First-principles data

Cd4ZnS4Se in Imm2, (010) surface, 4.1 Å film by r2SCAN+D3(BJ) → surface energy σ 0.5 J m-2
LiCl in P63/mmc, (10-10) face, 12.3 Å slab by DFT (PBEsol) → surface energy σ 0.3 J m-2
BeCd4SSe4 in R3m, (11-20) surface, 4.1 Å film by r2SCAN+D3(BJ) (remark: doubtful: it includes the strain energy of another functional's geometry) → surface energy σ 0.4 J m-2
In5PAs4 in I4/mmm, (100) surface, 4.0 Å film by WC (remark: doubtful: it includes the strain energy of another functional's geometry) → surface energy σ 0.5 J m-2
Al3PAs2 in Cmc21, (110) face, 11.9 Å slab by SevenNet-0 (machine-learned potential) → surface energy σ 0.6 J m-2
CaCu2In in Pmma, (001) face, 7.2 Å slab by DFT (r2SCAN) → surface energy σ 0.7 J m-2
marrite (AgPbAsS3), (001) face, 3.6 Å slab by vdW-DF-C09 (remark: doubtful: it includes the strain energy of another functional's geometry) → surface energy σ 0.4 J m-2
Ti4C3O in R-3m, (11-20) surface, 6.1 Å film by MACE-MPA-0 (machine-learned potential) → surface energy σ 3.1 J m-2
ScVB4 in P6/mmm, (11-20) face, 6.0 Å slab by PET-OMAD-S (machine-learned potential) → surface energy σ 3.3 J m-2
MgCd2S3 in Cmc21, (100) face, 18.4 Å slab by DFT (PBEsol) → surface energy σ 0.4 J m-2
La4InGa2 in R-3m, (10-11) face, 13.4 Å slab by mBEEF (remark: doubtful: it includes the strain energy of another functional's geometry) → surface energy σ 0.8 J m-2
Fe5PtPd3Ni in P4mm, (110) face, 7.5 Å slab by DFT (PBEsol) → surface energy σ 2.3 J m-2